DFT results

NbSbO5 (space group Cmc21) by DFT-PBEsol → volume 14.2 Å³/atom